{"formula": "gas-phase reaction Ti(CH3)Cl3 + HCOOH → Ti(HCOO)Cl3 + CH4", "xc": "r2SCAN-D4//ωB97X-D3(BJ)", "remark": "the same calculation in ωB97M-V missed its lab check on transition metals' reaction enthalpies", "enthalpy change of the reaction at 298 K [kJ/mol]": -148.9}
{"formula": "gas-phase reaction MoHF5 + H2 → MoH2F4 + HF", "xc": "PBE0-D3(BJ)//ωB97X-D3(BJ)", "remark": "the same calculation in ωB97M-V missed its lab check on transition metals' reaction enthalpies; a species has a lower, rearranged form", "enthalpy change of the reaction at 298 K [kJ/mol]": 38.8}
{"formula": "gas-phase protolysis Mo((CH3)3CN)2Cl2 + N2H4 → Mo((CH3)3CN)2(NH2NH)Cl + HCl", "xc": "PBE0-D3(BJ)//ωB97X-D3(BJ)", "remark": "the same calculation in ωB97M-V missed its lab check on transition metals' reaction enthalpies", "enthalpy change of the reaction at 298 K [kJ/mol]": 42.6}
{"formula": "the gas-phase ligand exchange VOCl3 + AlH(CH3)2 → VH(O)Cl2 + Al(CH3)2Cl", "xc": "ωB97M-V//ωB97X-D3(BJ)", "remark": "not checked against measurements", "enthalpy change of the reaction at 298 K [kJ/mol]": -53.2, "ΔGr at 1 bar and 100 °C [kJ/mol]": -58.8, "ΔGr at 1 bar and 200 °C [kJ/mol]": -60.3, "ΔGr at 1 bar and 300 °C [kJ/mol]": -61.7, "ΔGr at 1 bar and 400 °C [kJ/mol]": -63.1}